Simulation summary

Task: estimate the PET-MAD-S 1.6 (machine-learned potential) result for LiGaAsCl [I2_12_12_1, No. 24].
Answer: cell volume per atom 22.7 Å³ per atom

Q: What does DFT (PBE) give for CoAl [C2/m, No. 12] (+1% (010) biaxial strain)?
A: The DOS within ~0.2 eV of EF is 0.698 states/eV per atom, the spin polarization around the Fermi energy is -26.09 %, the max. atomic spin moment ms is 0.557 μB, the strain energy per atom is 2.130 meV per atom and the mean in-plane stress (negative in compression) is 2.858 GPa.

Q: What does PET-OMAD-S (machine-learned potential) give for PbSiO3 [Pm-3m, No. 221] (constrained to the PbGeO3 lattice)?
A: The minimum optical phonon frequency ω_min at the Γ point (imaginary modes negative) is -179.7 cm^-1.

Q: What does DFT (PBEsol) give for rutile TiO2 [P4_2/mnm, No. 136] (biaxially strained by -3% in the (001) plane, cell otherwise fixed)?
A: The minimum optical phonon frequency ω_min at the Γ point (imaginary modes negative) is 51.74 cm^-1.